First-principles data

With DFT-PBEsol, we obtain for NiMnAl2O6 (R3) (compare: mixture) a volume in PBEsol of 8.82 Å³ per atom, a formation energy in PBEsol of -2.198 eV per atom and a largest moment on an atom in PBEsol of 2.24 μB.
Calculations on NaV2O5 (C2/m) with DFT-r2SCAN yield a net magnetic moment of 0.00 μB/atom.
Calculations on P2S2I4 (C2/m) with r²SCAN+D4 yield a formation energy of -0.10 eV/atom.
With r²SCAN+rVV10, we obtain for NiMnS2 (Pna2_1) a formation energy of -0.73 eV/atom.